DFT results

r2SCAN on HSE06 geometries run on monoclinic HfO2, Ti_Hf defect, charge -2, spin 1, about C1 symmetry, nucleus: Ti with 7 O at 2.14 to 2.34 Å, part of the defect and with the most spin (remark: transition-metal guests' couplings missed their lab check; the orbital term is left out, and may be large; in a test radical the isotropic part was over 25% off the all-electron value) finished: A_dip(⁴⁷Ti) (A∥ = A_iso + 2A_dip) = -2.75 MHz
ωB97M-V//ωB97X-D3(BJ) run on Ru(PF3)3⁺ → PF3⁺ + Ru(PF3)2 (gas phase) (remark: not checked against measurements; a ground state's spin is unsure) finished: dissociation energy D_0 = 5.70 eV
PBE0-D3(BJ) on r2SCAN+rVV10 geometries run on amorphous SiO2 (densified), one CH4 molecule (remark: not checked against measurements; the glass is a bond-switching model) finished: median activation energy of permeability for 5 model cells (peak of the lowest-barrier path across the glass, gas-phase reference) = 2.60 eV, median diffusion activation energy ED (5 cells, maximum along the most favourable pathway through the glass, measured from the most stable site) = 2.58 eV
r2SCAN+rVV10 run on pristine Mo(110), inhibitor layer of chlorotrimethylsilane (bound by SiMe3Cl → SiC3H9* + Cl*), slab cell with a surface area of 1.54 nm² (remark: this method missed its lab check on layers' densities and losses; its electronic state is in doubt) finished: differential reaction energy per molecule between coverages of 0 and 0.7 nm⁻² = -2.66 eV, differential reaction energy per molecule between coverages of 0.7 and 1.3 nm⁻² = -2.74 eV, differential reaction energy per molecule between coverages of 1.3 and 2 nm⁻² = -2.56 eV, differential reaction energy per molecule between coverages of 2 and 2.6 nm⁻² = -1.13 eV
ωB97X-D3(BJ) run on gaseous tBuSH, name: tert-butanethiol finished: zero-point energy EZP = 3.589 eV
optB88-vdW//rev-vdW-DF2 run on reaction Ru(cyclo[CH2CHCHCHCHCH])(cymene)* → Ru(cymene)* + cyclo[CH2CHCHCHCHCH]* on Ru(10-15), cymene: p-cymene (remark: this method puts whole depositions too far uphill) finished: reaction energy at infinite separation of the adsorbed species = -0.62 eV
HSE06 on r2SCAN geometries run on an extra K atom in hydrogenated amorphous carbon (a-C:H) with 36% H, charge +1, mean over cells (remark: not checked against measurements; the glass is a bond-switching model; a lower path may be missing) finished: overall barrier to travel 10 Å from the most stable position = 1.46 eV
RPBE//r2SCAN+rVV10 run on Ge(100)-(2×1):Cl with one Cl on each dimer atom, etch step (*Ge)2GeCl2 + HCl(g) → (*Ge)GeCl3 + *GeH (HCl breaking the Ge-Ge back bond; once the site has reacted with 1 Cl2), A = 1.28 nm² per surface cell (remark: not checked against measurements; includes the strain of a crowded layer) finished: E_ads before reaction (negative = bound) = 0.07 eV, reaction energy from the separated reactants to the product = 0.13 eV